Calculated properties

r²SCAN gives Mg3In13 in P4/mmm a Drude plasma energy ħΩ_p of 7.37 eV, an RMS Fermi velocity of 11.6 ×10⁵ m/s, an interconnect figure of merit ρλ of 11.1 ×10⁻¹⁶ Ω m², a smallest intraband plasma frequency of 6.65 eV, an ωp,max of 7.70 eV and a resistivity scaling figure of merit ρλ for the best axis of 10.3 ×10⁻¹⁶ Ω m².
r²SCAN predicts that Au4CaGa2 in I4/mmm has a Drude plasma energy ħΩ_p of 5.72 eV, an RMS Fermi velocity of 8.66 ×10⁵ m/s, an interconnect figure of merit ρλ of 13.8 ×10⁻¹⁶ Ω m², a smallest intraband plasma frequency of 5.15 eV, an ωp,max of 5.99 eV and a resistivity scaling figure of merit ρλ for the best axis of 12.4 ×10⁻¹⁶ Ω m².
r²SCAN gives Ca2AgZn in P21/m a Drude plasma energy ħΩ_p of 4.61 eV, an RMS Fermi velocity of 5.75 ×10⁵ m/s, an interconnect figure of merit ρλ of 14.4 ×10⁻¹⁶ Ω m², a smallest intraband plasma frequency of 3.76 eV, an ωp,max of 5.56 eV and a resistivity scaling figure of merit ρλ for the best axis of 10.5 ×10⁻¹⁶ Ω m².
r²SCAN predicts that CdLi6Tl5 in Immm has a Drude plasma energy ħΩ_p of 7.38 eV, an RMS Fermi velocity of 11.6 ×10⁵ m/s, an interconnect figure of merit ρλ of 10.8 ×10⁻¹⁶ Ω m², a smallest intraband plasma frequency of 7.17 eV, an ωp,max of 7.63 eV and a resistivity scaling figure of merit ρλ for the best axis of 10.3 ×10⁻¹⁶ Ω m².
r²SCAN gives ordered ScRh2Ga0.5Al0.5 in P4/mmm a Drude plasma energy ħΩ_p of 2.84 eV, an RMS Fermi velocity of 6.18 ×10⁵ m/s, an interconnect figure of merit ρλ of 39.6 ×10⁻¹⁶ Ω m², a smallest intraband plasma frequency of 2.80 eV, an ωp,max of 2.91 eV and a resistivity scaling figure of merit ρλ for the best axis of 37.6 ×10⁻¹⁶ Ω m².
r²SCAN gives Mg3Ni2 in R-3 a Drude plasma energy ħΩ_p of 3.94 eV, an RMS Fermi velocity of 4.34 ×10⁵ m/s, an interconnect figure of merit ρλ of 14.9 ×10⁻¹⁶ Ω m², a smallest intraband plasma frequency of 3.70 eV, an ωp,max of 4.37 eV and a resistivity scaling figure of merit ρλ for the best axis of 12.5 ×10⁻¹⁶ Ω m².
r2SCAN+rVV10 gives Bi4As3Se in Pm a Drude plasma energy ħΩ_p of 4.41 eV, an RMS Fermi velocity of 7.74 ×10⁵ m/s, an interconnect figure of merit ρλ of 21.4 ×10⁻¹⁶ Ω m², a smallest intraband plasma frequency of 3.64 eV, an ωp,max of 5.52 eV and a resistivity scaling figure of merit ρλ for the best axis of 14.4 ×10⁻¹⁶ Ω m².
r²SCAN predicts that Au7Ca2Zn2 in C2/m has a Drude plasma energy ħΩ_p of 4.92 eV, an RMS Fermi velocity of 7.65 ×10⁵ m/s, an interconnect figure of merit ρλ of 16.6 ×10⁻¹⁶ Ω m², a smallest intraband plasma frequency of 3.38 eV, an ωp,max of 6.33 eV and a resistivity scaling figure of merit ρλ for the best axis of 10.5 ×10⁻¹⁶ Ω m².
r²SCAN gives Ag7Ga2Zn2 in Imm2 a Drude plasma energy ħΩ_p of 6.51 eV, an RMS Fermi velocity of 10.2 ×10⁵ m/s, an interconnect figure of merit ρλ of 12.5 ×10⁻¹⁶ Ω m², a smallest intraband plasma frequency of 5.98 eV, an ωp,max of 7.39 eV and a resistivity scaling figure of merit ρλ for the best axis of 10.2 ×10⁻¹⁶ Ω m².
r²SCAN predicts that CGe2LaMo2 in P4/mmm has a Drude plasma energy ħΩ_p of 3.53 eV, an RMS Fermi velocity of 4.24 ×10⁵ m/s, an interconnect figure of merit ρλ of 18.2 ×10⁻¹⁶ Ω m², a smallest intraband plasma frequency of 3.02 eV, an ωp,max of 3.75 eV and a resistivity scaling figure of merit ρλ for the best axis of 16.6 ×10⁻¹⁶ Ω m².
r²SCAN predicts that MoTa3W2 in Cmmm has a Drude plasma energy ħΩ_p of 7.21 eV, an RMS Fermi velocity of 6.59 ×10⁵ m/s, an interconnect figure of merit ρλ of 7.20 ×10⁻¹⁶ Ω m², a smallest intraband plasma frequency of 6.77 eV, an ωp,max of 7.72 eV and a resistivity scaling figure of merit ρλ for the best axis of 6.60 ×10⁻¹⁶ Ω m².
r²SCAN gives As4HfNi2Pd2TiZr in Pm a Drude plasma energy ħΩ_p of 0.90 eV, an RMS Fermi velocity of 2.18 ×10⁵ m/s, an interconnect figure of merit ρλ of 141 ×10⁻¹⁶ Ω m², a smallest intraband plasma frequency of 0.68 eV, an ωp,max of 1.02 eV and a resistivity scaling figure of merit ρλ for the best axis of 105 ×10⁻¹⁶ Ω m².
r²SCAN predicts that RuTi5 in P6_3/mmc has a Drude plasma energy ħΩ_p of 2.14 eV, an RMS Fermi velocity of 1.74 ×10⁵ m/s, an interconnect figure of merit ρλ of 20.2 ×10⁻¹⁶ Ω m², a smallest intraband plasma frequency of 2.09 eV, an ωp,max of 2.24 eV and a resistivity scaling figure of merit ρλ for the best axis of 18.7 ×10⁻¹⁶ Ω m².
r²SCAN gives W3Co3C in Fd-3m a Drude plasma energy ħΩ_p of 1.80 eV, an RMS Fermi velocity of 1.38 ×10⁵ m/s, an interconnect figure of merit ρλ of 23.4 ×10⁻¹⁶ Ω m² and a charge-current spin polarization Pj of 3 %.
r²SCAN gives Al6PdY in P4/mmm a Drude plasma energy ħΩ_p of 4.23 eV, an RMS Fermi velocity of 8.29 ×10⁵ m/s, an interconnect figure of merit ρλ of 23.9 ×10⁻¹⁶ Ω m², a smallest intraband plasma frequency of 4.12 eV, an ωp,max of 4.29 eV and a resistivity scaling figure of merit ρλ for the best axis of 23.6 ×10⁻¹⁶ Ω m².
r²SCAN gives AuBa in Cmcm a Drude plasma energy ħΩ_p of 4.18 eV, an RMS Fermi velocity of 5.52 ×10⁵ m/s, an interconnect figure of merit ρλ of 16.2 ×10⁻¹⁶ Ω m², a smallest intraband plasma frequency of 3.29 eV, an ωp,max of 5.09 eV and a resistivity scaling figure of merit ρλ for the best axis of 11.3 ×10⁻¹⁶ Ω m².